Computed values

Calculations on monoclinic CrOCl (chromium(III) oxychloride) (space group #13) with rev-vdW-DF2 yield a mean distance from the Cr site to its 2 nearest neighbours of 1.969 Å.